Crystal & Symmetry & Case & Theory & Remark & Result & observed \\
\hline
rhombohedral Ge$_{3}$SiO$_{8}$ & R$\bar{3}$ & +2.4% biaxial strain in the (0001) plane & r²SCAN+D3(BJ) & - & electron band mass 0.21 m₀ & - \\
InSbTe3 & R3m & - & PBE+D3(BJ) & - & cell volume per atom 30.8 Å³/atom & - \\
trigonal manganese iron nickel germanide (MnFe$_{2}$NiGe$_{2}$) & P3m1 & - & DFT-PBEsol & - & cell volume per atom 11.8 Å³/atom & - \\
hexagonal intermetallic Mg$_{2}$Cu & P6$_{2}$22 & +2% uniaxial strain along [1-100] & PET-MAD-S 1.6 (machine-learned potential) & - & total energy per atom referenced to zero strain 1.818 meV per atom; tension-positive uniaxial stress 1.636 GPa & - \\
tetragonal indium sodium oxide (InNaO) & P4/mmm & +1% biaxial strain in the (001) plane & DFT-PBEsol & - & cell volume per atom 16.9 Å³/atom & - \\
indium gallium selenide (InGaSe$_{2}$) & - & nanosheet, +3.2% uniaxial strain along a shortest lattice vector, other dimensions held & DFT-PBE & - & mean nearest-neighbor separation 2.595 Å; thickness between the outermost atoms 5.065 Å; shortest Se–neighbor distance in the first coordination shell 2.542 Å; longest Se–X distance (X = first-shell neighbor) 2.660 Å & - \\
La₂ScRuO₆ & Fm-3m, cubic & - & MACE-MPA-0 (machine-learned potential) & - & cell volume per atom 13.0 Å³/atom & - \\
rhombohedral CdZn$_{6}$Se$_{3}$Te$_{4}$ & R3m & - & DFT (LDA) & - & E$_{form}$ -0.48 eV atom⁻¹ & - \\
NiO & P4/mmm & on the lattice of SnO & vdW-DF-C09 & - & density of states N(E) averaged over approximately E$_{F}$ ± 0.4 eV 0.948 states/eV per atom; spin polarization near E$_{F}$ -52.27 %; largest atomic spin magnetic moment 0.963 Bohr magnetons & unstrained NiO (Fm-3m): ordered moment 2 μB (for Ni, bulk) \\
tetragonal intermetallic ZrMnAuIn & P4mm & +3% biaxial strain in the (110) plane & DFT-PBE & - & relative change in the (110) interplanar spacing -2.061 % & - \\
tetragonal tungsten rhenium oxide (WReO$_{6}$) & P4/mmm & - & DFT-PBE & - & cell volume per atom 13.7 Å³/atom & - \\
tetragonal intermetallic Fe$_{4}$Co$_{3}$Pd & P4/mmm & - & PET-OMat-S (machine-learned potential) & - & bulk modulus B 170 GPa & - \\
K4Mn2Pt7 & C2/m & - & DFT-PBE & - & cell volume per atom 21.9 Å³/atom & - \\
tetragonal intermetallic CuRhAl$_{2}$ & P4/mmm & - & DFT-PBEsol & - & computed energy band gap 0.00 eV & - \\
monoclinic intermetallic W$_{3}$MoIr$_{2}$Cu$_{2}$ & Pm & +1.5% biaxial strain in the (010) plane & DFT-PBEsol & - & cell volume per atom 14.5 Å³/atom & - \\
tetragonal indium gallium arsenide (In$_{5}$GaAs$_{6}$) & P$\bar{4}$m2 & at 1 GPa & DFT (r2SCAN) & - & computed energy band gap 0.22 eV & - \\
tetragonal barium titanium niobium oxide (Ba$_{2}$TiNbO$_{6}$) & P4/mmm & - & DFT-PBE & - & E$_{form}$ -2.97 eV atom⁻¹ & - \\
V$_{2}$Se$_{3}$Te & - & nanosheet, -2.4% biaxial strain in its plane & DFT-PBE & - & net magnetization 0.33 μB/atom & - \\
orthorhombic intermetallic W$_{4}$Mo & Fmmm & -0.5% biaxial strain in the (100) plane & DFT-PBE & - & density of states N(E) averaged over approximately E$_{F}$ ± 0.2 eV 0.499 states/eV per atom; total energy per atom referenced to zero strain 1.420 meV per atom; average in-plane stress (σ$_{xx}$ + σ$_{yy}$)/2 (tensile > 0) -2.598 GPa & - \\
tetragonal intermetallic Fe$_{2}$CoPt$_{5}$Ni$_{2}$ & P4mm & -0.5% biaxial strain in the (100) plane & DFT-PBE & - & cell volume per atom 13.6 Å³/atom & - \\
orthorhombic cobalt nickel germanide (Co$_{5}$Ni$_{3}$Ge$_{4}$) & Pmm2 & - & vdW-DF & doubtful: it includes the strain energy of another functional's geometry & E$_{form}$ 0.08 eV atom⁻¹ & - \\
rhombohedral Hf$_{4}$TiCN$_{4}$ & R3m & -3% biaxial strain in the (10-10) plane & SevenNet-0 (machine-learned potential) & - & total energy per atom referenced to zero strain 26.00 meV per atom; average in-plane stress (σ$_{xx}$ + σ$_{yy}$)/2 (tensile > 0) -12.80 GPa & - \\
monoclinic gallium aluminum antimonide (GaAlSb$_{2}$) & Cm & +2.25% shear strain between [100] and [010] & vdW-DF-cx & - & electron band mass 0.03 m₀ & - \\
trigonal TaSi$_{5}$C$_{6}$ & P31m & - & PET-OMat-S (machine-learned potential) & - & arithmetic mean of the Voigt and Reuss shear moduli 132.1 GPa; Hill Young's modulus E$_{H}$ 324.2 GPa; elastic tensor component C$_{11}$ 390.7 GPa; elastic tensor component C$_{12}$ 108.9 GPa; elastic tensor component C$_{13}$ 97.68 GPa; elastic tensor component C$_{33}$ 393.3 GPa & - \\
monoclinic hafnium tantalum carbide (HfTa$_{3}$C$_{4}$) & C2/m & +2% biaxial strain in the (100) plane, other dimensions held & DFT (r2SCAN) & - & density of states N(E) averaged over approximately E$_{F}$ ± 0.2 eV 0.295 states/eV per atom; total energy per atom referenced to zero strain 20.64 meV per atom; average in-plane stress (σ$_{xx}$ + σ$_{yy}$)/2 (tensile > 0) 13.97 GPa & - \\
Cu2Cd3Sn3O8 & C2 & - & DFT-PBEsol & - & cell volume per atom 14.5 Å³/atom & - \\
hexagonal cobalt rhodium nickel phosphide (Co$_{2}$RhNiP$_{2}$) & P$\bar{6}$2m & - & SevenNet-l3i5 (machine-learned potential) & - & E$_{form}$ -0.51 eV atom⁻¹ & - \\
Bi$_{3}$SbTe$_{6}$ & - & nanosheet, +2.4% uniaxial strain along a shortest lattice vector & HSE06@PBE & - & electron affinity χ 4.44 eV & - \\
tetragonal PbSiGe$_{2}$ & P$\bar{4}$m2 & - & PET-OMat-S (machine-learned potential) & - & cell volume per atom 27.1 Å³/atom & - \\
monoclinic sodium silver oxide (NaAgO$_{2}$) & C2/m & - & vdW-DF-C09 & - & computed energy band gap 0.40 eV & - \\
monoclinic yttrium scandium gallium nitride (YSc$_{2}$GaN$_{4}$) & C2/m & -1.2% uniaxial strain along [001] & DFT (r2SCAN) & - & direction-averaged hole mass m$_{h}$ (harmonic mean) 0.328 m₀ & - \\
tetragonal rubidium lead indium phosphide (RbPbInP$_{2}$) & P$\bar{4}$m2 & - & DFT-PBE & - & E$_{form}$ -0.11 eV atom⁻¹ & - \\